Computed values

substitutional Ce_Hf defect at the (100) 180° domain wall of Pca2_1 Hf0.5Zr0.5O2, with the tetragonal pattern reversed and the polar layers in register, cations ordered in planes that alternate along c, charge 0, defect at (0, 0, 0) of the non-polar parent's cell, one defect per 51 Å² of wall / r2SCAN+rVV10 / min. Ce bond length (most stable DW site): 2.12 Å / Bader atomic charge of Ce in the minimum-energy configuration at the domain wall: 2.40 e / min. Ce bond length (preferred domain): 2.12 Å / Bader charge of Ce in its preferred domain: 2.41 e